Simulation summary

[HSE06 on r2SCAN geometries] a-InGaZnO4, O atom (bonded to 1 Ga and 2 Zn; to 1 In, 1 Ga and 2 Zn without the defect; 3.24 Å from the defect) at an O vacancy holding two H (charge +2; as one H on metal and a hydroxyl; the missing O was bonded to 3 In and 1 Zn; nearest metals In at 1.8 Å, Zn at 2.0 Å, In at 2.4 Å, In at 2.6 Å and Ga at 3.5 Å) (remark: such values missed their lab check; a learned potential made the glass; includes a lasting rearrangement of the glass): C_Q(¹⁷O) = 4.00 MHz